First-principles data

crystal	space group	case	theory	remark	result
MnZnFe4O8	F-43m	neutral F in an interstitial position (F_i), 28-atom supercell	HISS	-	net magnetic moment of the simulation cell (spin only) 17 μB; maximum local spin moment 4.124 μB
In3Ga2As3Sb2 (100) surface	Imm2	thickness t = 8.6 Å	SOGGA	doubtful: it includes the strain energy of another functional's geometry	surface energy σ 0.49 J m-2
PdNi2Ge2 (010) surface	Pm	thickness t = 5.5 Å	BLYP	-	density of states within about 0.2 eV of the Fermi energy 0.658 states/eV per atom
AlBPSb	P3m1	-	HSE06	-	bulk modulus 95 GPa
LaIrAl	-	(010) slab, ~8 Å thick, indexed on the ordered crystal's axes, outermost Al replaced by Sb	r²SCAN	-	density of states within about 0.2 eV of the Fermi energy 0.528 states/eV per atom
MgNi6As4	P-6m2	-	HSE06	-	density of states within about 0.4 eV of the Fermi energy 0.353 states/eV per atom
n = 3 Ruddlesden–Popper Sr4Ti3O10	-	Br substituting for O (BrO) (site 1 of 4), dopant: Br, 5%	HSE06	-	calculated HOMO-LUMO energy gap ΔEHL 0.000 eV
Al5N4As	Cm	Se substituting for N (SeN) (site 1 of 2), 1 in every 12 substituted	optB86b-vdW	-	density of states within about 0.4 eV of the Fermi energy 0.098 states/eV per atom
La2YSc	Cm	neutral Y monovacancy (VY), relative to the pure elements, supercell of 36 atoms	LDA	doubtful: it includes the strain energy of another functional's geometry	E_f 1.63 eV
La2RuNi3	R-3m	Ca substituting for La, 1 in 8	vdW-DF-cx	doubtful: it includes the strain energy of another functional's geometry	substitution energy 0.41 eV
TiSiO4	P-421m	-	rigid-ion Morse (force field)	-	V/N 9.4 Å³ per atom
Au4Ag3In2	-	(001) slab, ~8 Å thick, indexed on the ordered crystal's axes, outermost Ag replaced by Cu	PBEsol	-	average nearest-neighbour interatomic distance 2.558 Å; geometric thickness (center to center of the outermost atoms) 6.066 Å; separation between a replacement atom and the closest atom in the rest of the thin film 2.510 Å
Pd4Au4Ag (100) surface	I4/mmm	thickness t = 4.2 Å	rev-vdW-DF2	doubtful: it includes the strain energy of another functional's geometry	surface energy σ 1.64 J m-2
HfTiSi (010) surface	Pnma	thickness t = 9.1 Å	PBEsol	-	work function Φ 3.77 eV
ScHfTe4	P2/m	Zr substituting for Hf, 1 in 4	HSE06+D3(BJ)	-	substitution energy -0.16 eV
MgPbSn2Te4	P2/m	neutral Te vacancy (next to 1 Mg, 2 Pb and 3 Sn), 32-atom cell, from the pure elements	HSE06	doubtful: it includes the strain energy of another functional's geometry	E_f 2.25 eV
NbW3	Immm	-	PET-OMAD-S (machine-learned potential)	-	V/N 16.1 Å³ per atom
CaMnIn4Se8	R3m	S substituting for Se (SSe) (next to 4 In), 1 in every 16 substituted	r²SCAN	-	substitution energy 0.00 eV
CsBC4N4	C2/c	neutral C monovacancy (VC), 40-atom supercell	HSE06	-	mean outward displacement of first-shell atoms from the defect site -1.045 Å; maximum host-atom displacement 1.065 Å
IrCo2Al	-	(110) film, about 7 Å thick	HSE06	doubtful	work function Φ 4.21 eV
V5W3	Cmmm	-	MACE-MPA-0 (machine-learned potential)	-	E_f -0.07 eV/atom
LaCo2SiP	I4mm	-	r²SCAN	-	lowest zone-center optical phonon frequency (negative if imaginary) 145.0 cm⁻¹
Co5Pt3Ni6	P3m1	Cu substituting for Ni (CuNi) (site 6 of 6), dopant: Cu, 5.56%	PBEsol	-	density of states within about 0.4 eV of the Fermi energy 1.208 states/eV per atom; spin polarisation near the Fermi level -64.13 %; net magnetic moment of the simulation cell (spin only) 39.46 μB; maximum local spin moment 1.855 μB
D024 TiPt3	P63/mmc	Mo substituting for Ti (site 1 of 2), 1 in 8	MACE-MPA-0 (machine-learned potential)	-	substitution energy 2.64 eV
Ir2Rh (0001) surface	P-3m1	thickness t = 19.8 Å	HSE06	-	density of states within about 0.2 eV of the Fermi energy 0.877 states/eV per atom
Pb2CdSnTe4 (11-20) surface	R3m	thickness t = 8.9 Å	r²SCAN	-	surface energy σ 0.19 J m-2
Sc4Ga2CN	P-3m1	-	vdW-DF2	-	density of states within about 0.4 eV of the Fermi energy 0.522 states/eV per atom
TaNb3Ir5	Imm2	-	PBEsol+DMFT	-	largest persistent d-electron local moment in the paramagnet 0.089 μB; largest instantaneous d-shell moment m_inst 1.713 μB; mass enhancement m*/m 1.050
FeRh5Ga4	P4/mmm	(110) surface, 8.4 Å film	PBEsol	-	surface energy σ 1.67 J m-2
HfAgCuIn (110) surface	F-43m	thickness t = 11.5 Å	r²SCAN+SOC	doubtful	density of states within about 0.2 eV of the Fermi energy 0.473 states/eV per atom
NaGaO2 (sodium metagallate)	Pna21	(010) surface, thickness t = 10.8 Å	r²SCAN+rVV10	-	ionization potential (IP) 6.03 eV
SrLaAgSTe2 (010) surface	Cmcm	thickness t = 7.2 Å	WC	doubtful: it includes the strain energy of another functional's geometry	surface energy σ 0.55 J m-2